formula	symmetry	case	method	r2SCAN BTE 4ph share of heat-carrying phonon scattering at room temperature [%]	phonon MFP at 50% of cumulative κ_L at room temperature from the Boltzmann transport equation with r2SCAN [nm]
Rb6Cd8O11	C2/c, no. 15	temperature: 300	r2SCAN meta-GGA	14	5.6